Simulation summary

| Compound | Space group | System | Method | Binding energy of an extra hydrogen atom to the host lattice [eV] | V(host + one H atom) − V(host) [Å³] | Total magnetic moment of the cell with one extra H atom relative to the pristine cell [Bohr magnetons] |
|---|---|---|---|---|---|---|
| tetragonal La₂Cu₂Cd | P4/mbm, #127 | interstitial H | DFT-r2SCAN | 0.64 | 3.0 | 0.00 |